Relaxed structures from a DFT study of these cases:
- N on O's site with added F near the interface of amorphous SiO2 on amorphous InGaZnO4
- N on O's site near the interface of amorphous SiO2 on amorphous InGaZnO4

They can include metastable forms and reference structures, such as a clean host or a free molecule. Learned potentials proposed many of the starting structures, and made any amorphous part.

A periodic cell (Ga20In20NO149Si35Zn20, charge +6, net moment 1 μB), relaxed in HSE06:
245
Lattice="11 0 0 0 11 0 0 0 26.3236" pbc="T T T"
Si 9.367 10.053 0.064
O 6.742 1.844 0.293
Zn 8.779 2.066 0.287
Zn 0.618 5.705 0.269
O 7.727 10.037 0.309
O 4.572 10.263 0.309
O 9.947 0.529 0.453
O 1.683 7.378 0.484
Ga 6.219 0.116 0.57
O 2.014 2.351 0.558
O 4.68 3.644 0.584
O 1.891 10.253 0.663
In 5.503 5.734 0.95
O 9.735 5.944 0.927
O 6.802 7.391 1.067
O 10.144 9.027 1.066
In 0.821 0.873 1.426
Ga 0.992 8.686 1.696
O 9.16 3.225 1.819
Zn 3.023 3.562 1.834
In 8.811 7.521 1.75
O 1.216 4.719 2.012
O 6.035 10.963 2.395
Zn 4.588 9.497 2.464
Ga 10.731 3.73 2.596
O 4.335 5.394 2.651
O 2.734 8.497 2.696
O 0.725 10.374 3.039
O 0.427 2.089 3.074
Zn 7.986 2.51 3.065
O 0.055 7.61 3.086
O 8.35 8.687 3.405
Zn 7.587 10.418 3.419
O 3.377 2.613 3.536
O 6.223 2.872 3.503
Zn 1.069 6.042 3.459
O 7.039 5.582 3.586
Zn 3.722 7.009 3.597
Ga 5.525 4.535 3.787
In 5.036 1.251 3.901
O 5.22 8.204 3.967
Ga 2.221 9.776 3.965
O 3.801 10.617 3.985
O 8.711 1.003 4.056
O 10.357 4.657 4.197
Zn 6.945 7.489 4.319
In 10.751 0.662 4.455
In 10.012 8.242 4.816
O 2.426 6.307 4.918
In 8.459 5.124 5.024
O 6.432 10.934 5.082
Ga 2.607 2.352 5.167
O 4.888 4.657 5.521
O 8.432 7.081 5.523
O 1.545 9.139 5.524
Zn 5.204 9.461 5.467
O 1.44 1.008 5.643
O 9.836 10.153 5.739
Zn 0.333 4.756 5.913
O 4.344 1.881 5.967
In 8.078 0.518 6.112
O 7.294 3.654 6.123
O 1.98 3.821 6.179
O 0.099 6.832 6.215
Ga 3.311 5.188 6.29
Ga 1.772 7.577 6.495
Ga 5.497 3.273 6.689
O 3.969 10.007 6.899
O 9.434 1.868 6.987
O 9.65 4.813 6.985
O 6.202 8.293 6.957
In 1.943 10.549 7.155
Ga 8.557 3.411 7.401
O 3.229 6.716 7.367
Ga 4.608 0.66 7.546
O 6.247 1.705 7.691
Zn 10.07 9.798 7.708
O 3.977 3.941 7.857
Ga 10.065 6.491 7.851
Zn 4.548 8.216 7.872
O 9.285 8.108 8.046
O 8.078 10.498 8.01
Ga 7.507 8.646 8.127
O 1.613 8.637 8.16
O 2.945 1.184 8.293
Zn 10.759 1.656 8.359
O 0.37 10.909 8.504
Ga 2.503 2.948 8.566
O 0.683 5.988 8.723
O 6.481 4.567 8.838
O 0.655 3.21 8.951
O 5.45 10.684 8.978
Ga 7.019 0.623 9.086
O 8.15 3.082 9.192
N 6.952 3.552 9.502
In 2.26 7.152 9.521
Zn 4.603 4.504 9.635
O 9.192 5.655 9.578
Ga 10.854 4.733 9.788
O 4.293 8.025 9.8
O 7.36 8.338 9.969
Zn 0.94 9.776 10.221
O 3.154 3.15 10.357
O 3.517 5.76 10.606
Ga 8.029 6.678 10.64
In 4.636 9.934 10.648
O 6.588 3.436 10.733
O 7.635 0.496 10.783
O 10.364 10.553 11.014
O 2.63 10.361 11.125
O 1.345 8.05 11.224
In 8.55 9.614 11.338
In 2.879 1.38 11.417
Ga 4.784 6.949 11.426
O 0.514 5.024 11.462
O 6.464 6.077 11.546
O 4.954 0.825 11.609
O 9.648 2.521 11.644
Zn 2.397 4.459 11.651
O 9.098 7.545 11.866
In 7.723 2.129 12.088
Ga 10.598 0.98 12.174
O 1.154 1.927 12.331
O 4.726 8.65 12.316
In 0.097 6.957 12.552
Zn 10.573 3.849 12.757
O 5.938 2.769 13.062
O 4.308 5.969 13.114
In 2.591 8.982 13.086
Si 5.08 1.366 13.17
O 7.552 9.601 13.181
In 6.017 4.84 13.299
O 3.555 1.668 13.513
O 9.849 0.054 13.613
O 2.338 4.354 13.609
O 9.983 5.51 13.683
O 2.013 7.006 13.667
Zn 8.525 7.979 13.859
O 10.433 8.449 13.92
Ga 5.74 9.257 13.863
O 1.317 10.315 13.923
O 5.862 0.244 14
Si 2.987 5.778 14.107
O 8.243 2.076 14.213
In 1.829 2.368 14.424
O 10.794 2.806 14.374
Si 10.821 9.952 14.371
Zn 7.849 0.17 14.457
O 6.579 7.73 14.556
O 4.027 9.243 14.715
Si 9.421 2.612 15.22
O 6.524 5.16 15.162
Si 9.715 5.478 15.299
O 3.485 5.726 15.619
O 8.631 6.691 15.554
O 9.03 4.089 15.739
Si 6.971 6.604 15.675
O 10.395 10.085 15.925
O 0.087 5.73 16.078
O 1.996 1.997 16.326
Si 4.036 9.615 16.326
O 9.701 1.589 16.422
O 5.444 10.394 16.485
O 7.912 10.797 16.528
O 2.78 10.496 16.745
Si 9.526 0.049 16.876
O 4.396 3.66 16.955
Si 3.572 5.043 17.11
O 6.534 7.016 17.137
O 4.192 8.288 17.197
Si 6.518 0.14 17.408
Si 2.453 0.949 17.428
O 6.255 1.73 17.401
O 2.05 4.845 17.598
Si 0.584 5.528 17.613
Si 4.955 2.538 17.989
Si 5.21 7.339 18.02
O 3.796 1.437 18.201
O 4.379 5.965 18.164
O 0.643 7.001 18.267
O 10.534 4.581 18.384
O 9.86 10.762 18.397
O 1.286 0.757 18.505
O 6.598 10.523 18.885
Si 10.877 0.714 19.259
O 10.077 2.106 19.28
O 5.392 3.244 19.366
O 5.802 8.032 19.357
O 2.646 8.084 19.634
Si 10.341 3.633 19.677
Si 1.168 7.426 19.726
Si 5.912 9.542 19.983
O 4.38 9.938 20.304
O 3.173 4.206 20.413
O 0.202 8.512 20.426
O 0.694 3.589 20.546
Si 4.741 3.955 20.649
O 9.091 4.172 20.565
O 1.277 6.111 20.647
O 0.14 0.126 20.721
O 5.4 5.416 20.927
Si 3.354 8.835 20.882
Si 1.771 4.642 21.056
O 6.678 9.629 21.391
Si 0.638 9.75 21.385
O 2.22 9.636 21.701
O 4.078 7.686 21.794
O 4.935 3.015 21.952
Si 8.802 3.955 22.127
Si 5.031 6.428 22.126
O 7.518 3.042 22.42
O 1.889 4.643 22.671
O 6.425 7.009 22.686
O 6.094 0.84 22.799
O 10.154 3.364 22.796
O 8.889 8.04 22.787
O 10.925 9.682 22.816
Si 6.794 10.392 22.823
Si 6.1 2.437 22.892
O 8.559 5.38 22.902
O 8.395 10.622 23.024
Si 7.929 6.832 23.192
O 4.348 5.514 23.309
Si 9.452 9.456 23.347
Si 2.933 4.936 23.839
O 6.179 9.603 24.104
Si 10.575 3.341 24.342
O 5.774 2.877 24.437
O 0.717 2.223 24.625
O 3.002 3.543 24.701
O 2.401 6.152 24.802
O 7.812 6.848 24.834
O 10.906 4.795 25.02
O 2.935 8.943 25.032
O 9.627 9.432 24.955
O 2.939 0.762 25.058
O 9.129 3.078 25.091
Si 2.217 2.237 25.25
In 6.351 8.237 25.532
In 8.783 5.139 25.613
Si 2.881 7.437 25.663
Si 3.087 10.344 25.85
Si 5.943 3.177 25.996
O 4.441 7.17 26.131
O 6.899 4.489 26.27

A periodic cell (Ga20In20NO149Si35Zn20, charge +3, net moment 2 μB), relaxed in HSE06:
245
Lattice="11 0 0 0 11 0 0 0 26.3236" pbc="T T T"
Si 9.376 10.049 0.117
O 4.725 10.307 0.075
O 7.716 10.064 0.223
O 6.763 1.893 0.36
Zn 8.827 2.101 0.362
O 9.963 0.535 0.464
O 4.631 3.68 0.547
Zn 0.527 5.785 0.498
O 1.654 7.456 0.538
O 1.984 2.405 0.589
Ga 6.262 0.163 0.663
O 2.053 10.358 0.72
In 5.422 5.775 0.927
O 9.622 6.06 0.968
O 6.692 7.461 1.11
O 10.058 9.045 1.189
In 0.848 0.849 1.479
O 9.186 3.307 1.842
Zn 2.999 3.595 1.886
In 8.661 7.57 1.867
Ga 1.06 8.675 1.922
O 1.169 4.747 2.131
O 6.089 10.881 2.447
Ga 10.744 3.683 2.708
O 4.37 5.465 2.677
Zn 4.715 9.439 2.701
O 2.813 8.619 2.824
O 0.755 10.328 3.048
O 0.442 2.044 3.106
Zn 7.968 2.588 3.083
O 0.091 7.521 3.123
O 6.156 2.997 3.202
O 3.407 2.559 3.464
Zn 3.733 7.065 3.649
O 8.246 8.617 3.592
Zn 7.644 10.436 3.658
Ga 5.575 4.621 3.827
O 7.083 5.684 3.837
Zn 0.897 5.891 3.836
In 5.149 1.359 3.939
O 8.693 1.056 3.965
Ga 2.279 10.068 4.101
O 3.97 10.679 4.073
O 5.256 8.192 4.194
O 10.381 4.524 4.37
In 10.707 0.756 4.603
Zn 6.945 7.48 4.82
In 10.036 8.275 4.761
O 2.497 6.271 4.936
Ga 2.699 2.305 5.123
O 6.512 0.131 5.183
In 8.484 4.971 5.205
O 1.719 0.756 5.375
O 4.857 4.678 5.538
Zn 5.237 9.667 5.52
O 1.81 9.176 5.614
O 9.969 10.098 5.643
O 7.372 3.282 5.751
O 8.638 6.965 5.771
O 1.858 3.73 5.948
O 4.397 1.984 5.968
O 0.186 6.975 6.053
In 7.998 1.273 6.152
Zn 10.937 3.701 6.245
O 10.048 1.942 6.295
Ga 3.193 5.064 6.295
Ga 1.888 7.536 6.307
Ga 5.7 3.418 6.692
O 6.298 8.333 6.903
O 4.063 10.076 7.031
O 9.436 4.817 7.226
In 1.982 10.613 7.226
O 3.18 6.749 7.388
Ga 9.987 6.668 7.411
Ga 4.685 0.767 7.606
Zn 10.048 9.966 7.577
O 6.223 1.842 7.68
Zn 4.59 8.226 7.789
O 3.635 4.053 7.868
O 8.136 10.699 7.883
O 6.384 4.648 8.05
O 9.318 8.229 8.108
Ga 7.559 8.867 8.088
O 2.982 1.219 8.31
Zn 10.376 1.776 8.327
O 0.31 0.125 8.418
O 1.649 8.843 8.387
Ga 8.092 4.108 8.452
O 8.567 2.351 8.713
Ga 2.387 2.932 8.651
O 0.542 3.356 8.695
O 0.388 6.245 8.724
O 5.662 10.859 9.028
Ga 7.265 0.928 9.077
Zn 4.784 4.835 9.188
In 2.206 7.148 9.427
Ga 10.787 4.811 9.648
O 4.367 8.039 9.723
O 8.87 5.22 9.805
O 7.36 8.335 9.917
Zn 0.986 9.763 10.041
O 2.821 3.046 10.434
O 3.532 5.753 10.434
N 6.723 3.245 10.505
In 4.718 9.958 10.539
O 5.537 3.529 10.586
Ga 7.959 6.66 10.617
O 7.71 0.444 10.835
O 10.459 10.395 11.041
O 2.681 10.31 11.088
In 8.572 9.569 11.247
Ga 4.736 6.958 11.31
O 1.43 7.971 11.266
O 0.474 5.023 11.355
In 2.886 1.318 11.454
O 6.399 6.063 11.487
Zn 2.408 4.518 11.551
O 4.951 0.786 11.657
O 9.748 2.422 11.651
O 9.098 7.473 11.801
In 7.809 2.097 12.074
Ga 10.629 0.846 12.158
O 4.733 8.636 12.241
O 1.178 1.728 12.475
In 0.101 6.909 12.508
Zn 10.652 3.796 12.691
In 2.577 8.935 12.938
O 4.222 5.941 13.029
O 6.026 2.725 13.083
O 7.552 9.531 13.109
Si 5.125 1.345 13.188
In 5.915 4.788 13.177
O 2.268 4.337 13.543
O 3.631 1.714 13.585
O 9.868 10.962 13.631
O 9.988 5.446 13.651
O 1.966 6.991 13.721
Zn 8.493 7.915 13.778
Ga 5.731 9.236 13.771
O 10.389 8.354 13.925
O 5.91 0.206 14.005
O 1.33 10.165 13.97
Si 2.931 5.745 14.062
O 8.3 2.005 14.199
Zn 7.897 0.092 14.367
In 1.841 2.341 14.417
O 10.821 2.86 14.404
Si 10.825 9.842 14.38
O 6.543 7.715 14.523
O 4.023 9.252 14.642
O 6.468 5.126 15.037
Si 9.445 2.583 15.202
Si 9.682 5.42 15.252
O 8.585 6.624 15.491
O 3.465 5.64 15.572
Si 6.925 6.548 15.59
O 8.989 4.043 15.732
O 10.387 10.009 15.939
O 0.024 5.688 16.086
Si 4.026 9.6 16.245
O 1.994 1.974 16.331
O 9.743 1.554 16.406
O 5.419 10.391 16.465
O 7.911 10.787 16.494
O 2.775 10.464 16.732
Si 9.526 0.017 16.845
O 4.375 3.637 16.982
Si 3.538 5.014 17.08
O 6.497 6.917 17.075
O 4.191 8.259 17.104
Si 6.514 0.131 17.352
Si 2.445 0.912 17.416
O 6.241 1.722 17.379
O 2.015 4.818 17.578
Si 0.548 5.502 17.604
Si 5.19 7.314 17.948
Si 4.94 2.503 17.993
O 4.32 5.965 18.132
O 3.786 1.397 18.203
O 0.632 6.988 18.235
O 10.519 4.578 18.434
O 9.836 10.758 18.382
O 1.277 0.723 18.501
O 6.604 10.518 18.83
Si 10.861 0.692 19.248
O 10.08 2.097 19.307
O 5.797 8.029 19.273
O 5.384 3.182 19.384
O 2.645 8.114 19.573
Si 10.325 3.624 19.725
Si 1.191 7.411 19.681
Si 5.935 9.529 19.926
O 4.409 9.926 20.289
O 3.152 4.069 20.445
O 0.211 8.459 20.422
O 0.669 3.583 20.601
O 9.084 4.162 20.627
O 1.36 6.08 20.565
O 0.11 0.077 20.704
Si 4.731 3.886 20.673
Si 3.36 8.834 20.84
O 5.329 5.376 20.902
Si 1.781 4.619 21.069
O 6.753 9.651 21.3
Si 0.63 9.711 21.375
O 4.061 7.665 21.736
O 2.222 9.634 21.654
O 4.978 2.979 21.984
Si 5.016 6.413 22.099
Si 8.807 3.978 22.204
O 7.551 3.02 22.475
O 6.443 6.986 22.545
O 1.885 4.722 22.674
O 6.146 0.806 22.808
O 10.94 9.627 22.811
Si 6.838 10.347 22.776
Si 6.135 2.402 22.943
O 10.178 3.453 22.877
O 8.902 8.009 22.866
O 8.519 5.392 22.974
O 8.432 10.584 23.035
Si 7.868 6.848 23.243
O 4.341 5.545 23.314
Si 9.483 9.425 23.409
Si 2.903 5.028 23.868
O 6.199 9.44 23.932
Si 10.568 3.424 24.439
O 5.791 2.841 24.477
O 0.708 2.294 24.66
O 2.961 3.638 24.726
O 2.363 6.279 24.763
O 7.657 6.871 24.861
O 2.956 0.861 25.049
O 2.897 9.027 25.036
O 9.711 9.437 25.005
O 9.111 3.132 25.146
O 10.893 4.862 25.147
Si 2.208 2.312 25.297
In 6.25 8.379 25.611
In 8.736 5.205 25.675
Si 2.816 7.53 25.688
Si 3.154 10.434 25.84
Si 5.936 3.194 26.041
O 4.375 7.23 26.134
O 6.858 4.531 26.29

A periodic cell (Ga20In20NO149Si35Zn20, charge +2, net moment 1 μB), relaxed in HSE06:
245
Lattice="11 0 0 0 11 0 0 0 26.3236" pbc="T T T"
O 4.737 10.31 0.049
Si 9.373 10.055 0.106
O 7.712 10.068 0.207
O 6.755 1.895 0.345
Zn 8.813 2.112 0.402
O 9.957 0.543 0.454
O 4.622 3.691 0.53
Zn 0.544 5.782 0.504
O 1.669 7.46 0.538
O 1.994 2.398 0.583
Ga 6.262 0.169 0.661
O 2.063 10.366 0.707
In 5.435 5.772 0.935
O 9.641 6.065 0.958
O 6.724 7.444 1.106
O 10.064 9.051 1.167
In 0.845 0.849 1.475
O 9.166 3.33 1.856
Zn 2.99 3.603 1.894
In 8.696 7.569 1.881
Ga 1.079 8.678 1.933
O 1.18 4.749 2.123
O 6.094 10.883 2.439
Ga 10.736 3.704 2.709
O 4.397 5.477 2.687
Zn 4.725 9.45 2.716
O 2.825 8.631 2.826
O 0.766 10.334 3.035
O 0.431 2.055 3.086
O 6.132 3.016 3.146
O 0.083 7.529 3.109
Zn 7.965 2.655 3.158
O 3.401 2.558 3.457
O 8.254 8.643 3.575
Zn 3.743 7.072 3.651
Zn 7.659 10.463 3.653
Ga 5.603 4.632 3.847
In 5.16 1.382 3.94
O 7.12 5.671 3.88
Zn 0.877 5.899 3.869
O 8.7 1.081 3.96
Ga 2.287 10.107 4.102
O 3.983 10.7 4.068
O 5.269 8.2 4.192
O 10.376 4.552 4.347
In 10.708 0.797 4.614
Zn 6.959 7.481 4.806
In 10.037 8.298 4.76
O 2.509 6.278 4.928
Ga 2.708 2.33 5.127
O 6.521 0.148 5.173
In 8.505 4.985 5.321
O 1.728 0.776 5.361
Zn 5.261 9.676 5.524
O 4.861 4.688 5.551
O 1.835 9.204 5.609
O 9.985 10.124 5.632
O 7.343 3.268 5.652
O 8.639 7.015 5.768
O 1.862 3.755 5.929
O 4.405 2.006 5.969
O 0.21 7.022 6.027
In 8.001 1.296 6.165
O 10.043 1.971 6.296
Zn 10.95 3.752 6.274
Ga 3.202 5.082 6.317
Ga 1.915 7.559 6.284
Ga 5.741 3.437 6.689
O 6.309 8.342 6.892
O 4.079 10.097 7.021
O 9.567 4.848 7.196
In 1.996 10.631 7.226
Ga 10.035 6.659 7.403
O 3.197 6.786 7.374
Ga 4.694 0.79 7.596
Zn 10.075 9.973 7.571
O 6.253 1.844 7.667
Zn 4.612 8.239 7.795
O 3.577 4.086 7.899
O 8.147 10.684 7.861
O 6.325 4.62 8.086
O 9.366 8.231 8.092
Ga 7.605 8.842 8.053
O 2.991 1.233 8.306
Zn 10.358 1.803 8.324
O 0.317 0.158 8.395
O 1.659 8.874 8.394
Ga 2.373 2.93 8.673
O 0.545 3.338 8.744
O 0.437 6.262 8.72
O 8.549 2.306 8.765
Ga 7.788 3.962 8.976
O 5.646 10.888 9.028
Ga 7.279 0.865 9.081
Zn 4.733 4.695 9.303
In 2.222 7.175 9.425
Ga 10.768 4.831 9.6
O 4.37 8.075 9.721
O 8.88 5.287 9.79
O 7.395 8.385 9.886
Zn 0.995 9.785 10.039
O 2.909 3.067 10.438
O 3.499 5.796 10.461
In 4.714 9.988 10.547
Ga 7.973 6.726 10.614
N 6.877 3.487 10.669
O 7.681 0.443 10.857
O 5.616 3.815 10.861
O 10.464 10.426 11.012
O 2.675 10.338 11.082
In 8.587 9.595 11.25
O 0.456 5.022 11.331
Ga 4.733 6.993 11.303
O 1.429 7.995 11.273
In 2.895 1.335 11.473
Zn 2.38 4.534 11.537
O 6.428 6.229 11.52
O 4.961 0.798 11.676
O 9.725 2.413 11.654
O 9.133 7.511 11.791
Ga 10.618 0.864 12.145
In 7.756 2.135 12.076
O 4.7 8.666 12.245
O 1.165 1.766 12.451
In 0.105 6.903 12.498
Zn 10.629 3.787 12.664
In 2.566 8.933 12.938
In 5.867 4.711 13.003
O 4.228 5.97 13.028
O 7.547 9.512 13.088
Si 5.103 1.296 13.235
O 5.988 2.655 13.237
O 2.305 4.322 13.537
O 3.583 1.586 13.618
O 9.989 5.434 13.635
O 9.869 10.941 13.605
O 1.956 6.975 13.722
Zn 8.49 7.914 13.773
Ga 5.71 9.216 13.772
O 10.394 8.338 13.941
O 5.886 0.138 14.034
O 1.326 10.167 13.972
Si 2.948 5.744 14.051
O 8.308 1.969 14.194
Zn 7.887 0.07 14.326
In 1.83 2.343 14.408
O 10.815 2.862 14.405
Si 10.822 9.834 14.37
O 6.543 7.766 14.576
O 3.994 9.22 14.658
O 6.472 5.127 14.855
Si 9.436 2.569 15.193
Si 9.66 5.401 15.228
Si 6.897 6.501 15.523
O 8.562 6.601 15.466
O 3.455 5.638 15.575
O 8.966 4.027 15.718
O 10.38 10.013 15.93
O 10.995 5.666 16.08
O 1.98 1.939 16.321
Si 4.011 9.569 16.252
O 9.734 1.554 16.413
O 5.39 10.379 16.49
O 7.899 10.777 16.486
Si 9.511 0.014 16.833
O 2.759 10.423 16.762
O 4.362 3.624 16.974
O 6.452 6.77 17.034
Si 3.517 4.998 17.073
O 4.2 8.224 17.101
Si 6.506 0.116 17.344
Si 2.433 0.887 17.411
O 6.231 1.707 17.38
O 1.992 4.786 17.563
Si 0.527 5.474 17.589
Si 5.191 7.257 17.924
Si 4.926 2.487 17.981
O 3.771 1.383 18.198
O 4.277 5.941 18.152
O 0.615 6.96 18.224
O 10.506 4.554 18.437
O 9.825 10.746 18.371
O 1.268 0.714 18.506
O 6.618 10.5 18.823
Si 10.848 0.673 19.241
O 5.832 7.992 19.23
O 10.067 2.077 19.32
O 5.37 3.165 19.375
O 2.634 8.084 19.553
Si 10.318 3.605 19.729
Si 1.179 7.386 19.664
Si 5.944 9.491 19.894
O 4.412 9.881 20.244
O 0.205 8.439 20.407
O 3.146 4.056 20.455
O 0.663 3.564 20.606
O 9.081 4.146 20.634
O 1.345 6.061 20.557
O 0.097 0.052 20.697
Si 4.726 3.866 20.667
Si 3.359 8.804 20.811
O 5.335 5.351 20.897
Si 1.772 4.606 21.071
O 6.74 9.617 21.283
Si 0.629 9.688 21.36
O 2.226 9.614 21.625
O 4.064 7.641 21.71
O 4.977 2.952 21.973
Si 5.019 6.394 22.088
Si 8.804 3.961 22.211
O 7.548 3.001 22.477
O 6.445 6.965 22.538
O 1.874 4.728 22.674
O 6.149 0.782 22.796
O 10.95 9.597 22.801
Si 6.842 10.322 22.755
Si 6.13 2.379 22.939
O 10.171 3.434 22.887
O 8.906 7.99 22.858
O 8.516 5.376 22.974
O 8.441 10.566 22.987
Si 7.868 6.834 23.243
O 4.338 5.531 23.302
Si 9.485 9.411 23.392
Si 2.9 5.024 23.867
O 6.225 9.412 23.918
O 5.778 2.824 24.467
Si 10.567 3.413 24.451
O 0.71 2.283 24.659
O 2.958 3.632 24.713
O 2.376 6.279 24.764
O 7.664 6.864 24.858
O 2.963 0.858 25.03
O 2.907 9.024 25.028
O 9.701 9.45 24.986
O 10.901 4.854 25.145
O 9.116 3.123 25.165
Si 2.211 2.305 25.293
In 6.271 8.381 25.622
In 8.741 5.197 25.688
Si 2.831 7.531 25.691
Si 3.162 10.435 25.83
Si 5.926 3.193 26.03
O 4.39 7.232 26.134
O 6.853 4.529 26.265

A periodic cell (FGa20In20NO149Si35Zn20, charge -1, net moment 1 μB), relaxed in HSE06:
246
Lattice="11 0 0 0 11 0 0 0 26.3236" pbc="T T T"
O 6.876 4.578 0.012
O 4.764 10.358 0.027
Si 9.306 10.096 0.07
O 7.617 9.997 0.15
O 9.746 0.577 0.335
O 6.711 1.928 0.405
O 1.576 7.526 0.541
Zn 8.847 2.171 0.614
O 4.642 3.805 0.565
Zn 0.466 5.836 0.602
Ga 6.281 0.188 0.729
O 2.179 2.529 0.728
O 2.136 10.479 0.81
In 5.43 5.834 0.956
O 9.567 6.08 1.027
O 6.73 7.458 1.126
O 9.998 9.089 1.161
Ga 0.951 8.776 1.942
Zn 3.03 3.911 1.99
In 8.692 7.628 1.963
In 1.938 1.044 2.208
O 9.08 3.243 2.185
O 1.088 4.783 2.202
O 6.092 10.821 2.487
O 4.361 5.444 2.699
Zn 4.647 9.448 2.779
Ga 10.709 3.665 2.874
O 2.683 8.513 2.881
O 10.935 7.558 3.114
O 0.772 10.342 3.108
O 6.033 2.904 3.2
O 0.491 2.075 3.325
O 3.525 10.976 3.337
O 3.199 2.561 3.431
Zn 7.896 2.551 3.52
Zn 3.671 7.034 3.741
O 8.192 8.585 3.733
Ga 5.604 4.567 3.842
Zn 0.809 5.977 3.914
Zn 7.422 10.346 3.943
In 5.049 1.264 4.011
O 7.07 5.678 3.99
O 8.602 0.875 4.238
O 5.159 8.22 4.225
Ga 2.237 9.921 4.201
O 10.331 4.633 4.46
In 10.687 0.662 4.65
Zn 6.845 7.452 4.913
In 9.968 8.24 4.862
O 2.427 6.232 4.952
Ga 2.618 2.291 5.175
O 6.065 10.894 5.235
O 1.842 0.632 5.411
O 4.816 4.668 5.489
In 8.404 4.997 5.486
O 7.343 3.18 5.581
O 2.763 9.073 5.726
O 10.902 9.842 5.673
O 4.315 1.97 5.956
O 8.632 7.022 5.975
Zn 4.998 9.338 5.957
O 1.866 3.68 6.091
Zn 10.933 3.769 6.236
O 0.208 7.074 6.158
O 10.209 1.954 6.255
Ga 3.173 5.034 6.317
In 8.023 1.326 6.389
Ga 1.926 7.598 6.49
Ga 5.615 3.512 6.785
O 8.397 10.342 6.788
O 6.244 8.01 6.923
O 9.536 4.787 7.298
In 2.113 10.576 7.266
O 2.969 6.45 7.467
Zn 10.192 9.909 7.523
Ga 10.006 6.697 7.562
O 4.28 10.22 7.606
Ga 4.601 1.028 7.728
O 6.236 1.82 7.658
O 6.691 4.835 7.686
Ga 7.601 8.968 7.702
O 3.974 3.986 7.821
O 1.64 8.703 8.189
O 2.863 1.353 8.347
Zn 10.573 1.785 8.255
O 9.291 8.313 8.314
O 0.429 0.081 8.395
O 8.634 2.05 8.425
Zn 5.812 6.536 8.353
Ga 2.574 3.147 8.641
Ga 8.009 3.85 8.616
O 0.729 3.349 8.802
O 0.29 6.263 8.875
O 7.032 9.904 9.258
In 2.256 7.063 9.394
O 4.582 7.584 9.501
Ga 6.983 1.16 9.572
F 7.375 7.243 9.623
Ga 10.787 4.707 9.69
In 4.838 9.595 9.668
O 5.106 0.702 9.793
O 6.868 3.045 9.939
O 8.935 4.838 9.895
Zn 0.98 9.688 9.968
O 3.308 3.099 10.417
Zn 5.188 3.707 10.615
In 8.509 9.129 10.624
O 10.243 10.251 10.622
O 3.156 5.828 10.731
O 2.936 10.061 10.685
O 5.995 5.518 10.773
In 3.155 1.078 10.914
O 7.936 0.777 11.127
Ga 7.869 5.877 11.069
O 1.335 8.089 11.163
O 0.517 4.978 11.347
O 9.949 2.59 11.39
Ga 4.667 6.654 11.351
Ga 10.427 0.821 11.594
Zn 2.383 4.336 11.606
O 9.054 7.231 11.605
O 1.236 1.28 11.847
In 7.929 2.808 11.853
O 4.703 8.391 12.086
O 5.7 2.539 12.239
In 0.167 6.849 12.372
O 7.446 9.27 12.464
N 7.557 4.771 12.633
Zn 10.861 3.758 12.732
In 2.672 8.888 12.718
O 3.614 1.132 12.996
Zn 7.864 0.159 13.051
O 4.43 5.639 13.156
O 9.891 10.948 13.22
Si 5.136 1.546 13.438
O 5.931 0.109 13.493
O 2.223 4.238 13.507
O 2.109 6.925 13.501
Zn 8.473 7.893 13.466
Ga 5.747 9.178 13.463
O 10.213 5.434 13.652
O 10.368 8.348 13.676
O 1.316 10.172 13.831
In 1.719 1.42 13.925
O 8.229 1.986 13.901
In 5.929 4.293 13.983
Si 2.977 5.613 13.961
Si 10.736 9.857 14.088
O 10.863 2.49 14.177
O 6.75 7.918 14.518
O 4.064 9.249 14.483
O 5.226 2.507 14.706
Si 9.412 2.429 14.914
Si 9.728 5.363 15.185
O 9.036 3.929 15.441
O 8.656 6.568 15.449
O 3.31 5.66 15.547
O 6.243 5.446 15.584
O 10.23 10.026 15.625
Si 7.036 6.797 15.686
O 2.183 1.832 15.822
Si 4.063 9.661 16.063
O 9.586 1.5 16.222
O 0.001 5.542 16.153
O 5.331 10.637 16.258
O 2.73 10.4 16.584
O 7.829 10.671 16.645
Si 9.413 10.96 16.654
O 4.365 3.735 17.044
Si 3.562 5.12 17.043
O 4.298 8.405 17.033
Si 2.473 0.935 17.093
O 6.731 7.403 17.154
Si 6.436 0.185 17.279
O 6.281 1.792 17.41
O 2.081 4.931 17.704
Si 0.546 5.432 17.651
Si 4.92 2.522 17.925
Si 5.289 7.473 17.893
O 3.758 1.405 17.978
O 4.456 6.098 17.99
O 1.25 0.977 18.146
O 9.976 10.695 18.141
O 0.471 6.929 18.282
O 10.584 4.455 18.516
O 6.28 10.575 18.772
Si 10.944 0.66 19.001
O 10.077 1.987 19.32
O 5.276 3.077 19.411
O 5.671 8.082 19.356
O 2.502 8.05 19.604
Si 1.053 7.332 19.718
Si 10.337 3.497 19.787
Si 5.75 9.608 19.93
O 4.218 9.915 20.37
O 0.364 10.968 20.389
O 3.096 4.04 20.505
O 0.067 8.356 20.487
O 1.236 5.993 20.589
O 0.643 3.467 20.732
Si 4.676 3.83 20.683
O 9.092 4.028 20.695
O 5.289 5.319 20.879
Si 3.243 8.741 20.874
Si 1.725 4.568 21.137
Si 0.555 9.672 21.309
O 6.616 9.798 21.272
O 3.994 7.579 21.723
O 2.094 9.444 21.761
O 4.952 2.973 22.023
Si 4.997 6.368 22.071
Si 8.796 3.937 22.28
O 6.437 6.963 22.439
O 7.526 2.991 22.555
O 1.871 4.757 22.729
O 10.737 9.854 22.664
O 8.86 8.031 22.819
Si 6.682 10.353 22.806
O 6.019 0.821 22.948
O 8.501 5.403 22.941
Si 6.085 2.42 23.023
O 10.132 3.433 23.031
O 8.264 10.588 23.099
Si 7.832 6.86 23.201
O 4.354 5.532 23.324
Si 9.376 9.468 23.391
Si 2.905 5.072 23.915
O 6.046 9.335 23.858
O 5.763 2.926 24.529
Si 10.551 3.486 24.598
O 2.955 3.704 24.788
O 2.398 6.363 24.766
O 7.589 6.899 24.811
O 0.716 2.398 24.851
O 9.665 9.401 24.969
O 2.963 0.943 25.103
O 2.851 9.105 25.087
O 10.886 4.979 25.177
Si 2.232 2.385 25.438
O 9.126 3.232 25.36
In 8.705 5.309 25.702
Si 2.779 7.606 25.739
In 6.223 8.457 25.658
Si 3.166 10.508 25.891
Si 5.943 3.247 26.103
O 4.332 7.316 26.225
